DFT results

WMo2N in C2/m; r²SCAN; mass per unit volume: 12.46 g cm⁻³; formation energy with respect to competing phases: 57 meV per atom; cohesive energy: 6.22 eV/atom; electronic DOS g(EF): 0.50 per eV per atom
FeSi3P5 in P1; r2SCAN+rVV10; calculated minimum vertical gap between the valence and conduction bands: 0.48 eV
Zn2BeO3 in C2/c; r²SCAN; calculated E_gap: 2.92 eV
Sc3In in Pm-3m; r²SCAN; B0: 66 GPa
TlFeCO4 in P4/nmm; r2SCAN+U; largest local moment: 3.74 μ_B; saturation magnetisation μ_0M_s: 0.00 T; energy of the lowest non-ferromagnetic order relative to the ferromagnetic state: -13 meV per magnetic atom
NpZrO4 in I41/amd; HSE; volume per atom: 12.0 Å³/atom
FeCuAsI in P21; r2SCAN+rVV10; mass per unit volume: 6.49 g cm⁻³; formation energy with respect to competing phases: 100 meV per atom; cohesive energy: 3.49 eV/atom; electronic DOS g(EF): 0.23 per eV per atom
Mn2InTiTe5 in Pm; r2SCAN+rVV10; formation enthalpy: -0.56 eV/atom
BiSb2Se5 in P2/c; r2SCAN+rVV10; mass per unit volume: 6.30 g cm⁻³; formation energy with respect to competing phases: 28 meV per atom; cohesive energy: 3.00 eV/atom; electronic DOS g(EF): 0.02 per eV per atom
aluminum oxide chloride (AlOCl) in Pmmn, (001) surface plane; r²SCAN; VBM depth below vacuum: 8.24 eV
CrMo5Te8 in P1; r2SCAN+rVV10; volume per atom: 25.7 Å³/atom
Ga4Si in P2/c; r²SCAN; mass per unit volume: 5.20 g cm⁻³; formation energy with respect to competing phases: 22 meV per atom; cohesive energy: 3.18 eV/atom; electronic DOS g(EF): 0.15 per eV per atom